formula & space group & method & volume per atom [Å3/atom] \\
\hline
thortveitite-type Sc2Ge2O7 & - & PBE & 12.8 \\
V4Cr2C3H3 & C2/m, No. 12 & r2SCAN & 8.2 \\
Ga1 H1 Te2 & Cc, No. 9 & HSEsol & 26.5 \\
Mo2Ir & Cmcm & r2SCAN+rVV10 & 15.0 \\
H7 Sc1 V2 & Cmcm, No. 63 & r2SCAN & 6.6 \\
F3 Hf1 Nb1 & Pmmm, No. 47 & r2SCAN & 20.4 \\
Ca1 Cr1 F4 & I4/mcm, No. 140 & PBE & 13.5 \\
F3 Hg1 Tl1 & Pnma, No. 62 & r2SCAN & 17.0 \\